DFT results

Y2RuSi (P4/mmm, No. 123); PBEsol; second-order elastic constant C13: 77.01 GPa; second-order elastic constant C33: 123.2 GPa; second-order elastic constant C44: 49.52 GPa; isotropically averaged Drude plasma energy: 4.830 eV; ħω_p,ab: 4.417 eV; c-axis Drude plasma frequency: 5.564 eV
PTeSe (C2/m, No. 12); PET-OMAD-S (machine-learned potential); formation energy: 0.04 eV per atom
AgZnSbO4 (I-4, No. 82); r2SCAN; electron band mass: 0.29 mₑ
NbMo3Se8 (P-6m2, No. 187); r2SCAN+D3(BJ); atomic volume: 20.8 Å³ per atom